Calculated properties

Formula	Symmetry	Case	Functional	Result
Ga₂NP	P3m1	point defect V_N (q = 0) (site 1 of 2), 32-atom cell	DFT-PBEsol	calculated gap between filled and empty levels 0.000 eV
HgZnSSe	P3m1	(112̄0) slab, 4.1 Å film	DFT-r2SCAN	mean distance to the nearest neighbour 2.338 Å; distance between the film's outermost nuclei 2.441 Å; shortest distance between two atoms 2.256 Å